DFT results

| Crystal | Theory | Remark | lg(k_des/s⁻¹) at T = 200 °C | lg(k_des/s⁻¹) at T = 300 °C | lg(k_des/s⁻¹) at T = 400 °C |
|---|---|---|---|---|---|
| SiCl4 adsorbed on Ru(0001) | detailed balance with unit sticking on rev-vdW-DF2 | this method missed its lab check on binding energies | 10.0 | 10.9 | 11.6 |